Task: estimate the DFT (PBEsol) result for the (100) surface of V4Ru4Ir5 (space group I4/m) (14.5 Å film).
Answer: surface energy σ 3.5 J m⁻²

Task: estimate the HISS result for LuPtSn(10-10) (space group P-62m, #189) (d_slab = 19.1 Å) (remark: doubtful: it includes the strain energy of another functional's geometry).
Answer: surface energy σ 1.5 J m⁻²

Q: What does MS-PBEl give for the (10-10) surface of Sc2C (space group P-3m1) (8.5 Å film) (remark: doubtful: it includes the strain energy of another functional's geometry)?
A: The surface energy σ is 1.6 J m⁻².

Q: What does HISS give for Fe2CoNi(11-20) (space group R3m, #160) (d_slab = 4.9 Å) (remark: doubtful: it includes the strain energy of another functional's geometry)?
A: The surface energy σ is 1.5 J m⁻².

Task: estimate the HSE06 hybrid DFT result for the (100) surface of FePt2Ni6 (space group C2/m) (7.7 Å film) (remark: doubtful: it includes the strain energy of another functional's geometry).
Answer: surface energy σ 1.8 J m⁻²

Q: What does r2SCAN meta-GGA give for LaY2Ni4Zn2(010) (space group C2/m, #12) (d_slab = 6.2 Å)?
A: The surface energy σ is 1.4 J m⁻².

Q: What does r²SCAN+rVV10 give for the (110) surface of Ti2Ni3Si4 (space group Cmce) (4.7 Å film)?
A: The surface energy σ is 2.2 J m⁻².

Task: estimate the DFT (PBEsol) result for Ag2AuGaF6(010) (space group C2/m, #12) (d_slab = 17.1 Å).
Answer: surface energy σ 0.2 J m⁻²

Q: What does PET-OMat-S (machine-learned potential) give for magnesium silicide(311) (space group Fm-3m, #225) (d_slab = 11.4 Å)?
A: The surface energy σ is 1.1 J m⁻².

Task: estimate the MACE-MPA-0 (machine-learned potential) result for CoNi2Ga6(10-10) (space group P-3m1, #164) (d_slab = 13.8 Å).
Answer: surface energy σ 1.2 J m⁻²

Task: estimate the DFT (PBEsol) result for MoReS2Te2(110) (space group Imm2, #44) (d_slab = 5.0 Å).
Answer: surface energy σ 0.6 J m⁻²

Q: What does BEEF-vdW give for the (100) surface of LaPtGa2Al (space group Imm2) (17.0 Å film) (remark: doubtful: it includes the strain energy of another functional's geometry)?
A: The surface energy σ is 1.2 J m⁻².

Task: estimate the DFT (PBEsol) result for Hf3BSe3(010) (space group P2_1/m, #11) (d_slab = 5.3 Å).
Answer: surface energy σ 1.8 J m⁻²

Task: estimate the MACE-MPA-0 (machine-learned potential) result for the (110) surface of Ti5NiGa4 (space group P4/mmm) (5.9 Å film).
Answer: surface energy σ 1.6 J m⁻²

Task: estimate the HSE06 hybrid DFT result for Y5ScAl4(110) (space group P4/mmm, #123) (d_slab = 7.5 Å) (remark: doubtful: it includes the strain energy of another functional's geometry).
Answer: surface energy σ 1.2 J m⁻²

Q: What does r2SCAN meta-GGA give for C40 tantalum digermanide(0001) (d_slab = 4.5 Å)?
A: The surface energy σ is 1.7 J m⁻².